ZrTi₂CuN in P4/mmm by LDA (remark: without LO-TO splitting) -> top zone-centre optical mode 726 cm⁻¹